Calculated properties

- GeSiW (space group Cmcm, #63), (001)-oriented surface, 9.3 Å thick: DFT-PBE work function 4.4 eV
- AlC<sub>2</sub>Ti<sub>3</sub> (space group P6<sub>3</sub>/mmc, #194), Zr substituting for Ti (Zr<sub>Ti</sub>) (3-fold site), site fraction 1/24: DFT-r2SCAN substitution energy E<sub>sub</sub> 0.5 eV
- CoAuIn4 (space group R-3m), (11-20) surface, 6.8 Å film: DFT-r2SCAN (remark: doubtful: it includes the strain energy of another functional's geometry) γ<sub>surf</sub> 0.9 J m-2
- andalusite (Al<sub>2</sub>O<sub>5</sub>Si), Zn substituting for Al (Zn<sub>Al</sub>) (6-fold site), site fraction 1/8: DFT-PBEsol a-axis lattice constant 7.843 Å, cell parameter along the b axis 7.964 Å, unit cell dimension c 5.610 Å, mean distance between the dopant and its 6 nearest neighbours 2.055 Å, relative change in mean atomic volume 1.636 %
- rock-salt SeSr, (110)-oriented surface, 11.0 Å thick: DFT (LDA) ionization potential (IP) 4.2 eV
- BCRe<sub>4</sub>Si<sub>2</sub>Y<sub>2</sub> (space group C2/m, #12): MACE-MPA-0 (machine-learned potential) Debye temperature derived from elastic moduli 327.3 K
- HfSe<sub>4</sub>Ta (space group C2/m, #12): PBE+D3(BJ) wavenumber of the lowest-lying optical phonon at the Brillouin zone centre (negative if imaginary) 71.69 1/cm
- NbO<sub>6</sub>Sr<sub>2</sub>Ti (space group P4/mmm, #123), Pb substituting for Ti (Pb<sub>Ti</sub>), site fraction 1/4: DFT-r2SCAN a-axis lattice constant 5.742 Å, unit cell dimension c 4.063 Å, relative change in mean atomic volume 6.611 %
- Cd3Mn2Te5 (space group Cm), As substituting for Te (site 3 of 5), 1 in 15: DFT-PBE net spin magnetization integrated over the cell 29 μ_B, largest single-site spin moment (m<sub>max</sub>) 4.295 μ_B
- BiI<sub>3</sub>, ultrathin sheet: DFT-PBEsol a-axis lattice constant 7.576 Å, nearest-neighbor distance averaged over all atoms 3.072 Å, thickness d from the bottommost to the topmost atom 3.604 Å, average nearest-neighbor distance around Bi (CN = 6) 3.072 Å
- SiGe3N4O2 (space group P1): SevenNet-0 (machine-learned potential) Hill shear modulus 59.98 GPa, polycrystalline Young's modulus (Hill) 145.3 GPa, max. Γ phonon freq. (computed cell) 924.9 1/cm, ΔH<sub>mix</sub> relative to Ge<sub>2</sub>N<sub>2</sub>O (Cmc21) and Si<sub>2</sub>N<sub>2</sub>O (Cmc21) 2.103 meV atom⁻¹, Poisson's ratio (Hill) 0.211, longitudinal acoustic velocity (polycrystalline average) 6.364 km/s
- NTiZr (space group Cmmm, #65), (010)-oriented surface, 7.7 Å thick: DFT-PBE electronic density of states near the Fermi level (within about 0.2 eV) 1.002 states/eV per atom